First-principles data

With SevenNet-l3i5 (machine-learned potential), we obtain for monoclinic Cr$_{4}$CoIr$_{3}$C$_{2}$ [#8] a volume of 11.3 Å3/atom.
With GGA-PBEsol, we obtain for the trigonal VW$_{3}$CN$_{3}$(11$\bar{2}$0) surface [#156] (t$_{film}$ = 5.7 Å) a surface energy γ of 2.87 J m⁻².
With optB86b-vdW, we obtain for a slab model of the (100) surface of Sc$_{2}$Pt$_{5}$Zn (approximately 8 Å thick, indexed in the unit cell of the ordered structure) a density of states within about 0.2 eV of the Fermi energy of 0.387 states/eV per atom.
Calculations on a Fe$_\text{Co}$ center in tetragonal Ru$_{3}$CoAl$_{4}$ [#123] (1 out of 4) with GGA-PBEsol yield a density of states within about 0.4 eV of the Fermi energy of 0.748 states/eV per atom.
Calculations on tetragonal Cs$_{2}$WClBr$_{5}$ [#107] with r²SCAN yield a density of states within about 0.4 eV of the Fermi energy of 0.857 states/eV per atom.
Calculations on orthorhombic Ag$_{2}$CdSnS$_{2}$Se$_{2}$ [#42] with HSE06 yield a computed largest energy gap near the Fermi level of 0.962 eV and a computed ε(lowest unoccupied) − ε(highest occupied) of 0.962 eV.
Calculations on monoclinic H$_{2}$MnAsO$_{5}$ [#15] with LDA (remark: not the ground state) yield a highest spin magnetic moment among all atomic sites of 3.540 μB.
Calculations on orthorhombic Co$_{3}$PdZr$_{2}$Si$_{4}$ [#21] with AM05 (remark: doubtful: it includes the strain energy of another functional's geometry) yield a formation energy referenced to the I4/mmm phases of Co$_{2}$ZrSi$_{2}$ and Pd$_{2}$ZrSi$_{2}$ of 25.46 meV/atom.
Calculations on a neutral V$_\text{Ag}$ center (site 2 of 3) in orthorhombic Sc$_{6}$IrAg$_{5}$ [#71] (24-atom supercell) with GGA-PBEsol yield a density of states within about 0.4 eV of the Fermi energy of 0.879 states/eV per atom.
With HSE06, we obtain for the (100) face of monoclinic TlAsSe3 [#4] (14.3 Å slab) an E$_{vac}$ − E$_{CBM}$ of 3.57 eV.
Calculations on a Se$_\text{Te}$ center (site 2 of 2) in trigonal Sn$_{2}$AsTe [#164] (1 out of 9) with rev-vdW-DF2 (remark: doubtful: it includes the strain energy of another functional's geometry) yield an energy of substitution of -0.27 eV.
Calculations on trigonal BaYPd$_{2}$Ga$_{2}$ [#164] with SCAN+rVV10 (remark: doubtful: it includes the strain energy of another functional's geometry) yield a ΔE$_{f}$ of -0.85 eV/atom.
Calculations on an O$_\text{N}$ center in cubic Zr$_{4}$N [#221] (1 out of 8) with r²SCAN yield a length of lattice vector a of 4.562 Å, an average distance from the dopant site to its 6 nearest neighbors of 2.305 Å and a per-atom volume change ΔV/V$_{0}$ of -0.153 %.
With r2SCAN-L, we obtain for rhombohedral La$_{3}$Ag$_{2}$Al$_{7}$ [#166] a density of states within about 0.4 eV of the Fermi energy of 0.412 states/eV per atom.
With HSE06, we obtain for the hexagonal Mn$_{3}$Sn(10$\bar{1}$0) surface [#194] (t$_{film}$ = 13.9 Å) a magnetic moment of 2.71 μ_B/atom.
Calculations on tetragonal Ti$_{3}$Sb [#140] with GGA-PBEsol yield a density of states within about 0.4 eV of the Fermi energy of 1.041 states/eV per atom.
With OFR2, we obtain for a neutral Y$_\text{Ir}$ center in cubic MgYIr$_{4}$ [#216] (24-atom supercell, elemental reference states) (remark: doubtful: it includes the strain energy of another functional's geometry) a formation energy of 0.90 eV.
Calculations on a neutral He$_\text{i}$ center in monoclinic LaY$_{5}$As$_{6}$ [#12] (36-atom supercell, elemental reference states) with r2SCAN+SOC (remark: doubtful: it includes the strain energy of another functional's geometry) yield a formation energy of 1.65 eV.
Calculations on a P$_\text{S}$ center in tetragonal CaAg$_{2}$GaS$_{4}$ [#121] (1 out of 16) with GGA-PBEsol yield a density of states within about 0.4 eV of the Fermi energy of 0.255 states/eV per atom.
With HSE06, we obtain for a Hg$_\text{Al}$ center in monoclinic ScAlTa$_{2}$O$_{8}$ [#10] (1 out of 4) a computed largest energy gap near the Fermi level of 2.390 eV, a computed ε(lowest unoccupied) − ε(highest occupied) of 1.513 eV, a net magnetic moment of the simulation cell (spin only) of 1 μB and a highest spin magnetic moment among all atomic sites of 0.253 μB.
Calculations on Li substituting for V (4-fold site) in β-V2O5 [P21/m] (1 in 8) with r2SCAN+D3(BJ) yield a net magnetic moment of the simulation cell (spin only) of 4 μB and a highest spin magnetic moment among all atomic sites of 1.258 μB.
Calculations on the monoclinic AgBO$_{2}$(0 0 1) surface [#15] (t$_{film}$ = 3.8 Å) with HSE06 yield a mean distance to the closest neighbouring atom of 1.521 Å, an extent of the slab's atomic coordinates along the surface normal of 2.928 Å and a min. internuclear distance of 1.283 Å.
With rVV10, we obtain for monoclinic ordered HfSe$_{1.5}$Te$_{0.5}$ [#12] a density of states within about 0.4 eV of the Fermi energy of 0.174 states/eV per atom.
With HSE06, we obtain for tetragonal Mn$_{2}$FeCo [#119] a magnetic moment of 2.93 μ_B/atom.